Simulation summary

Within PBEsol, HfZr₄VN₆ (P3m1, #156) (remark: not the ground state; doubtful) is found to have an elastic tensor component C33 of 443.1 GPa, an elastic tensor component C44 of 203.4 GPa, a ν (Hill average) of 0.257, a longitudinal acoustic velocity (polycrystalline average) of 7.636 km s⁻¹, a transverse wave speed c_T in a polycrystalline solid of 4.367 km s⁻¹ and a Debye characteristic temperature from elastic data of 646.3 K.
Within r²SCAN, In5GaP5Sb (Pmm2) is found to have an electron band mass of 0.06 m₀.
As2Se3 (C2/m) (-3% uniaxial strain along [100]) was studied in r2SCAN+D3(BJ) (remark: without LO-TO splitting), where its highest Γ-point phonon frequency equals 251 cm-1.
Within MS1, ZrNb₂Pt (P4₂/mmc, #131) is found to have an electronic density of states near the Fermi level (within about 0.2 eV) of 0.678 states/eV per atom.
Within vdW-DF-C09, RbKAg2Se2 (P4mm) is found to have a volume per atom of 26 Å3/atom.
rock-salt TiC (Fm-3m) (+1.5% uniaxial strain along [110]) was studied in TPSS, where its electronic density of states near the Fermi level (within about 0.2 eV) equals 0.149 states/eV per atom, its strain-induced change in total energy equals 2.486 meV atom⁻¹ and its stress along the uniaxial loading direction (positive for tension) equals 6.302 GPa.
Within r²SCAN, Ga₇AsSb₆ (R3m, #160) (remark: metallic, and in good metals electrons carry most of the heat; the lattice part leaves out scattering by electrons, so may be too high) is found to have a softest optical mode frequency at q = 0 (negative if unstable) of 28.49 cm-1, a mean κ_lat (T = 300 K) of 22.07 W m⁻¹ K⁻¹, a phonon thermal conductivity perpendicular to the c-axis at 300 K of 23.14 W m⁻¹ K⁻¹, a lattice thermal conductivity κ_L along c at 300 K of 19.94 W m⁻¹ K⁻¹ and an isotropic average of the lattice thermal conductivity tensor at 300 K in the absence of isotopic disorder of 22.50 W m⁻¹ K⁻¹.
Within BEEF-vdW, In₂Te (Cmcm, #63) is found to have a volume per atom of 35 Å3/atom.
Within PET-MAD-S 1.6+D3(BJ) (machine-learned potential), InAl₂PAs₂ (Imm2, #44) (pressurized to 1 GPa) is found to have a mean κ_lat (T = 300 K) of 26.10 W m⁻¹ K⁻¹ and an isotropic average of the lattice thermal conductivity tensor at 300 K in the absence of isotopic disorder of 26.14 W m⁻¹ K⁻¹.
Within r2SCAN+SOC, La₂Pt₄ZnAg₃ (C222, #21) (biaxial ε_∥ = -1%, (100) plane) is found to have a volume per atom of 20 Å3/atom.
lanthanum indate (LaInO₃) (P6₃/mmc, #194) was studied in HSE06, where its theoretical minimum vertical band gap equals 3.975 eV.
Within SevenNet-0 (machine-learned potential), PdAuO₂ (R-3m, #166) is found to have a formation energy from the elements of 0.0 eV per atom.